DFT results

We ran HSE06 on the S_C defect in Si5C in #115 (1-in-8 replacement) and found that its energy of substitution is -0.20 eV.